Calculated properties

Calculations on the zirconium iron phosphide ZrFe6P4 (No. 187) with SevenNet-0 (machine-learned potential) (remark: without LO-TO splitting) yield a highest zone-center phonon frequency of 341 cm⁻¹. With PET-OMat-S (machine-learned potential), we obtain for V11Co (Immm) (remark: without LO-TO splitting) a highest zone-center phonon frequency of 284 cm⁻¹. Calculations on Cs2ScCl5 (P4/mmm) with PET-OMAD-S (machine-learned potential) (remark: without LO-TO splitting) yield a highest zone-center phonon frequency of 312 cm⁻¹. With SevenNet-0 (machine-learned potential), we obtain for Zr4InGa (C2/m) (remark: doubtful: it relaxed to a cell whose proportions differ from the given one's by over 8%; without LO-TO splitting) a highest zone-center phonon frequency of 166 cm⁻¹. Calculations on the Sc-Cu-Cd compound ScCu4Cd (No. 216) with HSE06 (remark: without LO-TO splitting) yield a highest zone-center phonon frequency of 288 cm⁻¹. Calculations on the W-Ru-Ni compound W2Ru5Ni (No. 38) with HSE06 (remark: without LO-TO splitting) yield a highest zone-center phonon frequency of 285 cm⁻¹. Calculations on the Mn-Co compound Mn5Co (No. 65) with MEAM (force field) (remark: without LO-TO splitting) yield a highest zone-center phonon frequency of 212 cm⁻¹. With PET-OMat-S (machine-learned potential), we obtain for the Sc-Ti-In compound Sc2TiIn (No. 123) (remark: without LO-TO splitting) a highest zone-center phonon frequency of 228 cm⁻¹.